- Rh<sub>4</sub>NiAg<sub>5</sub> [P3m1]: r2SCAN+rVV10 (remark: doubtful) net magnetic moment μ 0.17 μB per atom